Ca3VN3 [Cmcm, No. 63] was studied in r²SCAN, where its lowest optical phonon frequency at Γ (imaginary shown as negative) equals 62.42 cm-1, its average lattice thermal conductivity at 300 K equals 8.359 W m⁻¹ K⁻¹ and its isotopically pure lattice thermal conductivity κ_pure at 300 K, averaged over x, y and z equals 8.438 W m⁻¹ K⁻¹.
Hf4N [Cmmm, No. 65] (same cell size and shape as Ti4N) was studied in MACE-MPA-0 (machine-learned potential) (remark: without LO-TO splitting), where its highest phonon wavenumber at q = 0 (without LO–TO splitting) equals 693 cm-1.
KLi3AgNBr2 [R3m, No. 160] was studied in r²SCAN, where its calculated electronic band gap equals 0.00 eV.
ZrSi2C3 [Imm2, No. 44] was studied in HSE06, where its calculated electronic band gap equals 1.11 eV.